{"compound": "zircon (ZrSiO4)", "system": "H–H complex (H_i–H_i), charge -1, spin 1/2, about C1 symmetry, nucleus: Zr with 8 O at 2.15 to 2.30 Å and 2 H at 2.29 to 2.46 Å, 3.63 Å from the atom with the most spin", "method": "DD-PBE0 on HSE06 geometries", "remark": "hardly checked against measurements for such a metal; this charge is never the stable one; the orbital term is left out, and may be large; the isotropic part lacks core polarization", "axial ⁹¹Zr hyperfine coupling b (A∥ = a + 2b) [MHz]": 3.62}
{"compound": "baddeleyite (ZrO2)", "system": "N–F complex (N_O–F_i), charge -1, spin 1/2, on the O site with 3 Zr at a mean 2.09 Å, about C1 symmetry, nucleus: Zr with 7 O at 2.05 to 2.29 Å, 4.4 Å from the atom with the most spin", "method": "HSE06", "remark": "this charge is never the stable one; the isotropic part lacks core polarization", "axial ⁹¹Zr hyperfine coupling b (A∥ = a + 2b) [MHz]": -1.20}
{"compound": "Hf1 O4 Zr1", "space_group": "Pc", "system": "Al–N complex (Al_Zr–N_O), polar orthorhombic phase, Hf and Zr in alternate (001) planes, charge +1, spin 1/2, on the O site with 1 Hf and 2 Zr at a mean 2.11 Å, about C1 symmetry, nucleus: Zr with 7 O at 2.09 to 2.31 Å, 3.13 Å from the atom with the most spin", "method": "r2SCAN on HSE06 geometries", "remark": "the isotropic part lacks core polarization; in a test radical the isotropic part was over 25% off the all-electron value", "axial ⁹¹Zr hyperfine coupling b (A∥ = a + 2b) [MHz]": -2.32}
{"compound": "monoclinic HfO2", "system": "C–Zr complex (C_O–Zr_Hf), charge +3, spin 1/2, on the O site with 3 Hf at a mean 2.08 Å, about C1 symmetry, nucleus: Zr with 6 O at 2.01 to 2.22 Å and 1 C at 2.63 Å, part of the defect, 2.63 Å from the atom with the most spin", "method": "DD-PBE0 on HSE06 geometries", "remark": "the isotropic part lacks core polarization", "axial ⁹¹Zr hyperfine coupling b (A∥ = a + 2b) [MHz]": -0.81}